First-principles data

Within HSE06 on r2SCAN geometries, an In atom (with a share of the trapped electrons; neighbours O at 2.06, 2.12, 2.46 and 2.51 Å; nearest metal In at 2.96 Å; 1.78 Å from the defect) at an O vacancy (charge 0; the missing O was bonded to 2 In and 1 Zn; nearest metals In at 1.8 Å, In at 1.9 Å, Zn at 2.0 Å, Ga at 3.0 Å and Zn at 3.4 Å) in melt-quenched amorphous InGaZnO4 (quench rate 3 K/ps) (remark: such values missed their lab check, which had only other elements; a learned potential made the glass; the sign means little, as η is near 1) is found to have a quadrupole coupling C_Q of ¹¹⁵In of 352 MHz and a field-gradient asymmetry η of 0.97.